When Ru self-diffusion along the coincidence interface of Ru(0001) with Al-terminated α-Al2O3(0001) (3:1 coincidence cell, rotation angle 30°, Al2O3 strained by -1.6% and -1.6%) is calculated with DFT (PBEsol) (remark: the same calculation in r2SCAN missed its lab check; an idealized interface; not relaxed in its magnetic state; the cell's two interfaces act on each other across the thin layer), the energy barrier for ruthenium-vacancy migration parallel to [2-1-10] is 2.40 eV and the energy barrier for ruthenium-vacancy migration parallel to [01-10] is 2.40 eV.